Calculated properties

Task: estimate the r2SCAN meta-GGA result for B diffusion along the coincidence interface of Rh(111) with Al-terminated α-Al2O3(0001) (matched at 3:1 surface cells, rotated by 30°, Al2O3 strained by -2.2% and -2.2%) (remark: this method missed its lab check; an idealized interface; the cell's two interfaces act on each other across the thin layer).
Answer: migration barrier of the interstitial B (along [-101]) 1.27 eV and migration barrier of the interstitial B (along [1-21]) 1.27 eV

Task: estimate the r2SCAN meta-GGA result for B diffusion along the Σ13 (31-40)[0001] symmetric tilt grain boundary in hcp Ru (remark: this method missed its lab check).
Answer: migration barrier of the interstitial B (along [0001]) 1.13 eV and migration barrier of the interstitial B (along [5-720]) 2.30 eV

Q: What does DFT (PBEsol) give for B diffusion along the coincidence interface of W(001) with TiN(001) (matched at 8:9 surface cells, rotated by 45°, TiN strained by -0.2% and -0.2%) (remark: the same calculation in r2SCAN missed its lab check; an idealized interface)?
A: The migration barrier of the interstitial B (along [010]) is 3.25 eV and the migration barrier of the interstitial B (along [-100]) is 3.25 eV.